Simulation summary

When Ti substituting for vanadium (site 2 of 2) in Sc3VO6 (R-3) (1 out of 4) is calculated with r2SCAN, the substitution energy E_sub is -1.4 eV.
When Pb substituting for Al (site 2 of 2) in Ga4Al3As7 (P1) (1 out of 6) is calculated with LDA (remark: doubtful: the moment doesn't fit the electron count, so bands are partly filled on this k-mesh), the net spin magnetic moment per cell is 0.636 Bohr magnetons and the largest local spin magnetic moment μ_spin is 0.058 Bohr magnetons.
When a (100)-oriented InAl2NP2 surface (I-4m2) (7.5 Å thick film) is calculated with TASK, the calculated lowest direct bandgap is 1.609 eV.
When a (010)-oriented Ca2SnSe4 surface (Pbam) (17.5 Å thick film) is calculated with HSE06, the EA is 4.4 eV.
We ran r2SCAN on Sr substituting for Y in KYIn2Cl6 (R3) (1 out of 4) and found that its net spin magnetic moment per cell is 1 Bohr magnetons and its largest local spin magnetic moment μ_spin is 0.351 Bohr magnetons.
We ran BEEF-vdW on In substituting for vanadium in NbVO5 (Pnma) (1 out of 4) (remark: doubtful: it includes the strain energy of another functional's geometry) and found that its substitution energy E_sub is 7.7 eV.
When As14In2Te19 (P1) (middle pair) is calculated with PET-MAD-S 1.6+D3(BJ) (machine-learned potential), the E(pair) − E(isolated defects) is -0.287 eV.
When a neutral missing Ba atom in Ba2CN2Br2 (C2/m) (28-atom simulation cell) is calculated with r2SCAN+rVV10, the calculated widest band gap in the vicinity of the Fermi level is 4.010 eV and the calculated HOMO-LUMO energy gap ΔEHL is 0.051 eV.